{"formula": "Si(001)-2×1 with all other surface sites capped by H", "case": "band of the Si-O stretch of OH bonded to Si (mixed with the bend of OH bonded to Si; motion of the slab's own bonds; the higher in wavenumber of 2 such; one mode per cell) at the reacting site after the step H2O(g) → OH* + H* (at the two atoms of one dimer (bare Si and bare Ge)), 2.4 nm² per periodic cell", "xc": "rev-vdW-DF2", "remark": "the product may have lower forms", "avg. bond length (stretching bonds) [Å]": 1.677}
{"formula": "alpha-Al2O3", "sg": "R-3c", "case": "Ca–Si defect pair (Ca_Al–Si_Al), most stable configuration of each charge state", "xc": "DFT-HSE06", "remark": "not checked against measurements", "relaxation volume ΔV_rel of the 0 charge state [Å³]": 8.6, "rate of change of formation energy with (001) in-plane biaxial tensile strain at charge 0 [meV/%]": -280, "formation energy change per unit tensile strain under [100] uniaxial stress, defect charge 0 [meV/%]": -98}
{"formula": "interstitial H in amorphous In-Si oxide (In:Si = 5:1)", "case": "155-atom sample no. 5", "xc": "HSE06 (relaxed in HSE06) + transition-state theory with r2SCAN prefactors", "remark": "a learned potential made the glass; the activation energy is too high, to judge by measurements on In-Ga-Zn oxides", "Ea of defect diffusion in charge state +1, 100–400 °C [eV]": 1.17, "log10 of the pre-exponential factor of the diffusion coefficient in cm²/s, q = +1, from 100 to 400 °C": -1.3}
{"formula": "Si2 Ti1", "sg": "P6222", "case": "C40 phase, pure shear stress on the (11-21) plane in the [-12-1-3] direction", "xc": "DFT-r2SCAN", "length of the most stretched Ti–Si bond at 17.5% shear strain [Å]": 2.919, "length of the most stretched Ti–Si bond at 21% shear strain [Å]": 2.986, "length of the most stretched Ti–Si bond at 24.5% shear strain [Å]": 3.094, "length of the most stretched Ti–Si bond at 26.2% shear strain [Å]": 3.165, "length of the most stretched Ti–Si bond at 28% shear strain [Å]": 3.352}
{"formula": "AlAs", "sg": "F-43m", "case": "recoiling Al atom, bonded to 4 As, 144-atom cell at 0 K, kicked along [1 1 0.17], 28° from pointing at a bonded neighbour, on a line that passes 0.5 Å from the Al atom 4.0 Å ahead, one trajectory after a recoil of 17.2 eV", "xc": "RPBE on r2SCAN geometries", "remark": "not checked against measurements", "excess potential energy ΔE_pot over the pristine lattice at the trajectory's highest-energy snapshot [eV]": 11.91}
{"formula": "gaseous Ge(OH)(dmamp)", "case": "name: (1-dimethylamino-2-methyl-2-propoxo)(hydroxo)germanium", "xc": "binary-encounter-Bethe (BEB) theory on Hartree-Fock orbitals with an ωB97M-V threshold", "remark": "this method missed its lab check", "total electron ionization (EI) cross-section maximum [Å²]": 23.5}
{"formula": "monoclinic ZrO2", "sg": "P21/c", "case": "Ru replacing Zr, charge 0, spin 1, about C1 symmetry, nucleus: Ru with 6 O at 1.89 to 2.17 Å, part of the defect and with the most spin", "xc": "r2SCAN on HSE06 geometries", "local spin population from Voronoi analysis [electrons]": 1.525}
{"formula": "F-43m 3C-SiC with 1.56% Mg occupancy of the C site (7.6×10²⁰ cm⁻³)", "case": "neutral dopants in a periodic supercell, lattice constants fixed at the undoped r2SCAN values, 3m site symmetry, without SOC", "xc": "TASK on r2SCAN geometries", "remark": "not checked against measurements; another form is close in energy, and other methods may prefer it", "normalised unfolded VB group velocity vs. the undoped VB, at the one-hole-per-dopant Fermi level": 0.90, "retained spectral weight of the unfolded valence band at the energy corresponding to one hole per dopant [%]": 83, "Mg share of the valence band at the Fermi level for one hole per dopant [%]": 0.1, "fraction of undoped valence-band states on the atom that the dopant replaces, at EF for one hole per dopant [%]": 1.1}
{"formula": "O monovacancy near the interface of Al2O3-capped, As-terminated GaAs(001)", "case": "2.2 Å into amorphous Al2O3 from interface 1, the upper As-terminated GaAs(001) face against Al2O3, site bonded to 4 Al", "xc": "DFT-HSE06", "remark": "one site in one model; shallow levels aren't counted; a nearby site is lower; a lower state of another sort isn't counted; includes a wider rearrangement of the stack; a lower structure may be missing", "stable charge state q at EF = EV (GaAs) [e]": 2, "charge state with the lowest formation energy for EF at the CBM of GaAs [e]": 0.00}
{"formula": "pristine Co(0001)", "case": "I atom (bonded to 3 Co of the surface; one of 4 alike) of reacted SiI4 (split into Si (on Co) and 4 × I (on Co)), 1.19 nm⁻² coverage", "xc": "r2SCAN ΔSCF on r2SCAN+rVV10 geometries", "remark": "not checked against measurements; other products may be lower", "I 3d5/2 binding energy shift relative to I bonded to Si in gas-phase SiI4 (work function of the adsorbate-free surface added) [eV]": -2.02, "I 3d5/2 BE shift, initial-state part (adsorbate-free surface WF added, reference: I bonded to Si in gas-phase SiI4) [eV]": 0.57, "electronic relaxation part of the work-function-corrected iodine 3d5/2 XPS shift vs. I attached to Si in SiI4 vapour (Φ of the adsorbate-free surface added) [eV]": -2.59}
{"formula": "Si0.5Ge0.5(100)-(2×1), with one Cl on each dimer atom", "case": "C atom (in CH3; bonded to 3 H, and to Si of the surface) of reacted AlMe3 (split into C2H6AlCl (with Cl from the slab, on Cl) and CH3 (on Si)), coverage 0.82 per nm²", "xc": "HSE06 ΔSCF on r2SCAN+rVV10 geometries", "remark": "its lab check passed, but had no case like this; one random arrangement of the alloy; other products may be lower", "BE(C 1s) relative to E_vac of the surface prior to adsorption (single-line experimental calibration) [eV]": 289.23}
{"formula": "gas-phase reaction of Rh(C2H4)2(acac) with SiH2Cl2 to give Rh(SiH2Cl)(C2H4)2(acac)Cl", "case": "acac: acetylacetonate", "xc": "transition-state theory with Eckart tunneling on PW6B95-D3(BJ)//ωB97X-D3(BJ)", "remark": "the same calculation in ωB97M-V missed its lab check on rates; part of the path wasn't followed, so the barrier may be higher; may be far slower at low pressure", "log₁₀[k∞(100 °C)/(cm³ molec⁻¹ s⁻¹)]": -24.9, "log₁₀[k∞(200 °C)/(cm³ molec⁻¹ s⁻¹)]": -22.9, "log₁₀[k∞(300 °C)/(cm³ molec⁻¹ s⁻¹)]": -21.6, "log₁₀[k∞(400 °C)/(cm³ molec⁻¹ s⁻¹)]": -20.6}
{"formula": "iridium interstitial in amorphous ZrSiO4", "case": "charge: 0, configurational average over supercells", "xc": "HSE06 on r2SCAN geometries", "remark": "not checked against measurements; a learned potential made the glass; a lower path may be missing", "energy barrier to migrate 10 Å from the most stable site [eV]": 2.25}
{"formula": "Ni(tmeda)(CH3)Cl adsorbed on Al-terminated NiAl(100)", "case": "tmeda: tetramethylethylenediamine", "xc": "rev-vdW-DF2", "remark": "a bond is so stretched that an adsorbate may be little more than its pieces", "d(Ni–Cl) in the adsorbate [Å]": 2.52}
{"formula": "clean Si0.75Ge0.25(001)-2×1, strained to the lattice of Si (−1.0%)", "case": "reaction Sn (adatom) + Si (top layer) → Sn (top layer) + Si (adatom) (an adatom's exchange into the top layer), 2.36 nm² cell", "xc": "rev-vdW-DF2//r2SCAN+rVV10", "remark": "not checked against measurements; one random arrangement of the alloy", "reaction energy (negative = exothermic) [eV]": 0.24}
{"formula": "elementary step SiH2I2* → SiHI2* + H* on NbSi2(10-12) (Si termination) with CH3 pre-adsorbed at 7.8 per nm²", "case": "slab cell with a surface area of 1.53 nm²", "xc": "optB88-vdW//rev-vdW-DF2", "remark": "the same calculation in rev-vdW-DF2 missed its lab check on clean surfaces' barriers; the surface itself rearranges; the layer rearranges into a higher form than its reference, and a lower one may exist; an adsorbate has partly split; may include a further rebuilding of the surface", "reverse barrier referenced to the products adsorbed separately [eV]": 1.46}